Simulation summary

CuHgInTe3 in Cm, temperature: 300 K
functional: r²SCAN+rVV10
ω at 50% κph accumulation: 18 cm-1
ω at 90% κph accumulation: 64 cm-1

CaTiN2 in Pmmn, at 300 K
functional: DFT (r2SCAN)
ω at 50% κph accumulation: 114 cm-1
ω at 90% κph accumulation: 489 cm-1